DFT results

## C1 Cu1 Ru1 Y2 [No. 123]
DFT-r2SCAN results
mean Bader charge on yttrium atoms: 1.70 e
mean Bader charge on ruthenium atoms: -0.65 e
mean Bader charge on copper atoms: -1.15 e
mean Bader charge on carbon atoms: -1.60 e

## Cu1 Pb1 Pu1 S3 [No. 11]
DFT-r2SCAN results
ΔEf: -1.2 eV atom⁻¹

## Ag1 Cl12 Cu5 [No. 2]
r²SCAN+U+rVV10 results
net magnetization: 0.0 μ_B/atom

## NpH3CPO5 [No. 2]
r²SCAN+rVV10 results
energy separation to the next valence band of the same spin: 0.98 eV

## C7H12O6 [No. 4]
r²SCAN+rVV10 results
ΔEf: -0.6 eV atom⁻¹

## B2 O6 Pd1 Sn1 [No. 2]
DFT-r2SCAN results
C45: 5.1 GPa
C46: -9.0 GPa
C56: -41.2 GPa

## In1 Y5 Zn4 [No. 123]
DFT-r2SCAN results
absorptive part of the interband relative permittivity at 3 eV: 14
absorptive part of the interband relative permittivity at 5 eV: 5.0

## Cl15 Os1 Th6 [No. 229]
r²SCAN+rVV10 results
net spin moment μS from a spin-orbit calculation: 0.98 μB per formula unit

## Au3 K1 Te2 [No. 164]
r²SCAN+rVV10 results
ΔE_hull: 77 meV per atom
cohesive energy of the solid: 3.21 eV atom⁻¹
ρ: 7.86 g/cm^3
heat of formation with spin-orbit effects included: -0.291 eV atom⁻¹

## O8 P2 Pu1 Rb3 [No. 12]
DFT-r2SCAN results
effective electron mass in the b direction: 7.2 m₀

## La7 O30 Ta3 W4 [No. 2]
DFT-r2SCAN results
C45: -3.1 GPa
C46: 7.4 GPa
C56: -0.7 GPa

## Ir1 Nb5 [No. 65]
DFT-r2SCAN results
(ρλ)_max (worst transport axis): 9.58 ×10⁻¹⁶ Ω m²

## Sr3Zn9Al2 [Immm]
DFT-r2SCAN results
B0: 41 GPa

## Bi1 O1 Se2 Te1 [No. 129]
DFT-r2SCAN results
nearest-neighbour bond length d(Bi–O): 2.37 angstrom
nearest-neighbour bond length d(Te–Se): 2.57 angstrom

## Br12 Mn5 Pb1 [No. 12]
r²SCAN+U+rVV10 results
depth of the other spin channel's band edge below the valence band maximum: 0.09 eV
spin splitting between the conduction band edges: 0.36 eV

## Ga9 Ir4 Sc11 [No. 65]
DFT-r2SCAN results
calculated Eg^SOC: 0.00 eV